DFT results

A substitutional N impurity neighboring a Si vacancy in Si-I (lowest-energy configuration for each charge state) was studied in DFT-r2SCAN (remark: the spin is unsure), where its relaxation volume (charge -1, Fermi level at the valence band top) equals -39.8 Å³, its relaxation volume (charge -1, Fermi level at the conduction band bottom) equals -37.0 Å³, its slope of the formation energy with tensile biaxial strain in the (001) plane (charge -1, Fermi level at the valence band top, minimum over orientations) equals 213 meV/%, its slope of the formation energy with tensile biaxial strain in the (001) plane (charge -1, Fermi level at the valence band top, maximum over orientations) equals 351 meV/%, its slope of the formation energy with tensile strain under uniaxial stress along [110] (charge -1, Fermi level at the valence band top, minimum over orientations) equals 40 meV/% and its slope of the formation energy with tensile strain under uniaxial stress along [110] (charge -1, Fermi level at the valence band top, maximum over orientations) equals 289 meV/%. A Pd substitutional on Al in NiAl [Pm-3m] was studied in DFT-r2SCAN, where its relaxation volume (216-site supercell) equals 2.5 Å³, its distance from the defect atom to the nearest Ni atom equals 2.60 Å and its Bader charge of the Pd defect atom equals -0.84 e. Within DD-r2SCAN, Bi on In's site in bixbyite In2O3 [Ia-3] (in its lowest form at each charge) (remark: not checked against measurements) is found to have a relaxation volume (charge +1, Fermi level at the valence band top) of 6.1 Å³ and a relaxation volume (charge +1, Fermi level at the conduction band bottom) of 11.8 Å³. An Al substitutional on Zn in InGaZnO4 [P2/m] (cation-ordered structure, lowest-energy configuration for each charge state) was studied in DFT-HSE06 (remark: not checked against measurements), where its relaxation volume (charge +1, Fermi level at the valence band top) equals -2.9 Å³, its relaxation volume (charge +1, Fermi level at the conduction band bottom) equals 0.8 Å³, its slope of the formation energy with tensile biaxial strain in the (001) plane (charge +1, Fermi level at the valence band top) equals 126 meV/% and its slope of the formation energy with tensile strain under uniaxial stress along [100] (charge +1, Fermi level at the valence band top) equals 39 meV/%. Sb substituting for Ge at an intrinsic stacking fault (ISF) on (111) in Ge [Fd-3m] (q = 0, including its carrier, as in heavily doped material) was studied in r2SCAN (VASP), where its relaxation volume (far from the fault) equals 18.9 Å³. A Ge substitutional on La in hexagonal La2O3 (lowest-energy configuration for each charge state) was studied in DFT-r2SCAN (remark: not checked against measurements), where its relaxation volume (charge -1, Fermi level at the valence band top) equals 4.0 Å³, its relaxation volume (charge -1, Fermi level at the conduction band bottom) equals 3.7 Å³, its slope of the formation energy with tensile biaxial strain in the (001) plane (charge -1, Fermi level at the valence band top) equals -31 meV/%, its slope of the formation energy with tensile strain under uniaxial stress along [100] (charge -1, Fermi level at the valence band top, minimum over orientations) equals -12 meV/% and its slope of the formation energy with tensile strain under uniaxial stress along [100] (charge -1, Fermi level at the valence band top, maximum over orientations) equals -3 meV/%. Within DFT-r2SCAN, a Li substitutional on Ga neighboring a Li substitutional on Ga in monoclinic Ga2O3 (lowest-energy configuration for each charge state) (remark: not checked against measurements) is found to have a relaxation volume (charge -1, Fermi level at the valence band top) of 6.4 Å³ and a relaxation volume (charge -1, Fermi level at the conduction band bottom) of -0.8 Å³. Within DD-r2SCAN, Ti on Si's site in β-Si3N4 [P63/m] (in its lowest form at each charge) (remark: not checked against measurements) is found to have a relaxation volume (charge 0) of 7.0 Å³, a slope of the formation energy with tensile biaxial strain in the (001) plane (charge 0) of -146 meV/%, a slope of the formation energy with tensile strain under uniaxial stress along [100] (charge 0, minimum over orientations) of -72 meV/% and a slope of the formation energy with tensile strain under uniaxial stress along [100] (charge 0, maximum over orientations) of -23 meV/%. Interstitial Zr in Zr2Si [I4/mcm] (in an open site, not as a dumbbell, lowest such form found) was studied in DFT-r2SCAN, where its relaxation volume (96-site supercell) equals 25.5 Å³. An As substitutional on N neighboring a F substitutional on N in wurtzite GaN (lowest-energy configuration for each charge state) was studied in DFT-HSE06 (remark: not checked against measurements), where its relaxation volume (charge 0) equals 22.6 Å³, its slope of the formation energy with tensile biaxial strain in the (001) plane (charge 0) equals -352 meV/%, its slope of the formation energy with tensile strain under uniaxial stress along [100] (charge 0, minimum over orientations) equals -191 meV/% and its slope of the formation energy with tensile strain under uniaxial stress along [100] (charge 0, maximum over orientations) equals -14 meV/%. A Li substitutional on Zn in wurtzite ZnO (lowest-energy configuration for each charge state) was studied in DFT-r2SCAN (remark: not checked against measurements), where its relaxation volume (charge -1, Fermi level at the valence band top) equals -4.1 Å³, its relaxation volume (charge -1, Fermi level at the conduction band bottom) equals -5.8 Å³, its slope of the formation energy with tensile biaxial strain in the (001) plane (charge -1, Fermi level at the valence band top) equals 45 meV/% and its slope of the formation energy with tensile strain under uniaxial stress along [100] (charge -1, Fermi level at the valence band top) equals 12 meV/%. A vacancy on the As sublattice neighboring a vacancy on the Ga sublattice in zinc-blende GaAs [F-43m] (lowest-energy configuration for each charge state) was studied in DD-r2SCAN, where its relaxation volume (charge -2, Fermi level at the valence band top) equals -24.2 Å³, its relaxation volume (charge -2, Fermi level at the conduction band bottom) equals -60.7 Å³, its slope of the formation energy with tensile biaxial strain in the (001) plane (charge -2, Fermi level at the valence band top, minimum over orientations) equals 95 meV/%, its slope of the formation energy with tensile biaxial strain in the (001) plane (charge -2, Fermi level at the valence band top, maximum over orientations) equals 198 meV/%, its slope of the formation energy with tensile strain under uniaxial stress along [110] (charge -2, Fermi level at the valence band top, minimum over orientations) equals 40 meV/% and its slope of the formation energy with tensile strain under uniaxial stress along [110] (charge -2, Fermi level at the valence band top, maximum over orientations) equals 149 meV/%. A vacancy of Be in wurtzite BeO [P63mc] (in its lowest form at each charge) was studied in HSEsol (remark: not checked against measurements), where its relaxation volume (charge -1, Fermi level at the valence band top) equals 3.1 Å³, its relaxation volume (charge -1, Fermi level at the conduction band bottom) equals -4.8 Å³, its slope of the formation energy with tensile biaxial strain in the (001) plane (charge -1, Fermi level at the valence band top) equals -195 meV/% and its slope of the formation energy with tensile strain under uniaxial stress along [100] (charge -1, Fermi level at the valence band top) equals -73 meV/%. Within DFT-r2SCAN, interstitial Al in zinc-blende InP (most stable configuration on the diffusion path) (remark: this method missed its lab check) is found to have a relaxation volume (charge +3, Fermi level at the valence band top) of 24.1 Å³ and a relaxation volume (charge +3, Fermi level at the conduction band bottom) of 65.2 Å³. An Au substitutional on Mg in MgO [Fm-3m] (lowest-energy configuration for each charge state) was studied in DD-r2SCAN (remark: not checked against measurements), where its relaxation volume (charge 0) equals 10.1 Å³. Within DFT-r2SCAN, B_i diffusion in TaN [P-6m2] (at the rate-limiting saddle point for three-dimensional migration, B adjacent to 1 N and 2 Ta, while at equilibrium B replaces one N and pushes it off its site) (remark: rough, from a coarse k-mesh) is found to have a relaxation volume of 11.2 Å³.